First-principles data

According to DFT (PBE), an Al substitutional on Ni (Al_Ni) (next to 12 Ni) in PtNi7 (#225) (1/28 substitution) has a mean density of states in a window of roughly ±0.4 eV centred on E_F of 1.474 states/eV per atom, an electron spin polarization in an energy window around E_F of -59.57 %, a net μ_spin per cell of 16.46 μB and a largest single-site spin moment (m_max) of 0.756 μB.
At the DFT-LDA level, a (001) film of MnB (about 8 Å thick) shows a WF of 5.08 eV.
At the DFT (PBEsol) level, a neutral Ge-on-Ga antisite defect (Ge_Ga) (next to 1 Ga and 3 Te) in Ga2CaGeTe (#186) (30-atom supercell) shows a mean density of states in a window of roughly ±0.4 eV centred on E_F of 0.162 states/eV per atom.
At the HSE06 hybrid DFT level, Ta2NbVO10 (Pm) shows a theoretical band gap E_g of 1.97 eV.
At the r2SCAN meta-GGA level, a Ge substitutional on Si (Ge_Si) (site 4 of 4) in SnSi4C5 (#156) (1/16 substitution) shows an a of 3.183 Å, a lattice constant c of 13.10 Å, an average nearest-neighbor distance at the 4-coordinate dopant site of 1.988 Å and a ΔV/V (per-atom volumes) of 0.707 %.
At the DFT (PBEsol) level, a neutral vacant Si site (Va_Si) (site 3 of 4) in MoW3Si8 (#10) (relative to the pure elements, supercell of 24 atoms) shows a ΔE_f of 3.04 eV.
At the B3LYP level, the (110) surface plane of chromatite (calcium chromate) (5.2 Å thick layer) (remark: doubtful) shows an electron affinity χ of 4.45 eV.
According to DFT (PBE), a Hf substitutional on Ti (Hf_Ti) in Ti2CN (#166) (1/14 substitution) has a mean density of states in a window of roughly ±0.4 eV centred on E_F of 0.319 states/eV per atom.
At the DFT (PBE) level, the (101) surface of Bi2O2Te (I4/mmm) (11.5 Å film) shows a surface energy per unit area of 0.39 J m⁻².
At the DFT (PBEsol) level, Ni3Ru5Ge2Si2 (Pm) shows a volume of 12.5 Å^3/atom.
According to HSE06@PBE, the (010) surface plane of distrontium silicide (Sr2Si) (#62) (10.2 Å thick layer) has a theoretical band gap E_g of 0.50 eV.
At the MACE-MPA-0 (machine-learned potential) level, a neutral vacant Ge site (Va_Ge) (next to 4 Ge) in Ge3C (#115) (in the germanium-rich limit, using a cell of 32 atoms) (remark: doubtful: it relaxed to a cell whose proportions differ from the given one's by over 8%) shows a ΔE_f of -0.79 eV.
At the SevenNet-l3i5 (machine-learned potential) level, Hg2Rb3KO4 (#38) shows a volume of 25.4 Å^3/atom.
At the DFT (PBE) level, the (11-20) surface plane of AlInS3 (#161) (12.7 Å thick layer) shows a surface energy per unit area of 0.41 J m⁻².
According to DFT-LDA, ZrHf4S10 (#12) has a theoretical band gap E_g of 0.64 eV.
At the DFT (PBE) level, a Cl substitutional on Se (Cl_Se) (next to 2 Hf and 1 Ti) in a sheet of TiHfSe4 (4.17% Cl doping) (remark: doubtful) shows a mean density of states in a window of roughly ±0.4 eV centred on E_F of 0.221 states/eV per atom.